When the initial uptake of Mo(CO)6 after the inhibitor butyl(dimethylamino)dimethylsilane (100 Pa; a layer with a one-molecule gap in each cell wherever it stays) on clean Mo(110) vs. amorphous SiO$_{2}$ with 4.1 OH/nm² (precursor partial pressure 10 Pa) is calculated with transition-state theory on optB88-vdW//r2SCAN+rVV10 (no better than guessing on published processes) (remark: r2SCAN+rVV10 missed its lab check on sticking probabilities; first steps on ideal surfaces, not a film's selectivity; one patch of a glass that a learned potential made; the slab has a lower form; this approach missed its lab check on selectivity; uptake on Mo(110) may be too high; uptake on SiO2 is rough), the log10[uptake rate on Mo(110) / uptake rate on SiO$_{2}$] at 150 °C is 11.8, the log10[uptake rate on Mo(110) / uptake rate on SiO$_{2}$] at 250 °C is 10.3 and the log10[uptake rate on Mo(110) / uptake rate on SiO$_{2}$] at 350 °C is 9.3.